DFT results

## monoclinic ordered Al₀.₈Ga₀.₂As (Cm)
DFT (PBE) results
calculated bandgap energy: 1.25 eV